DFT results

[r²SCAN] monoclinic TbSeO3F (space group No. 11): CBM effective mass = 1.90 m_e
[r2SCAN+rVV10] TlRhCl6 (space group C2): shortest Rh–Cl distance = 2.33 Å, shortest Tl–Cl distance = 2.61 Å